Calculated properties

Within r²SCAN+D3(BJ), Ba$_3$Bi$_2$O$_8$ [R-3m] is found to have a hole mass (harmonic mean over directions) of 0.834 m_e.

Ag$_3$VTe$_4$ [P-43m] was studied in DFT (PBEsol) (remark: doubtful), where its mean electronic relative permittivity equals 9.390 and its long-wavelength refractive index (mean over directions) equals 3.064.

Ag$_2$CdSiS$_2$Se$_2$ [Fmm2] was studied in DFT-LDA, where its lowest optical phonon at the zone centre (negative if imaginary) equals 20.96 cm⁻¹.

Within PET-OMat-S (machine-learned potential), magnesium carbodiimide (MgCN$_2$) [I-4m2] is found to have a volume of 14.3 Å³ per atom.